[GGA-PBEsol] ordered Sn0.5Si0.5O2 (#18), (010) face, 9.8 Å thick film: electron affinity = 5.2 eV
[DFT-LDA] Cd2IP (#160), (11-20) face, 4.3 Å thick film: electron affinity = 3.6 eV